trigonal ordered Mg₀.₅Zn₀.₅S₀.₇₅Se₀.₂₅ (space group P3m1), under uniaxial strain of -1% in the [112̄0] direction by r2SCAN meta-GGA => lowest zone-center optical phonon frequency (negative if imaginary) 42.83 cm⁻¹, mean high-frequency relative permittivity 4.737, directionally averaged long-wavelength refractive index 2.176
tetragonal LaAgBi₂ (space group P4/nmm) by r2SCAN meta-GGA => lowest zone-center optical phonon frequency (negative if imaginary) 34.84 cm⁻¹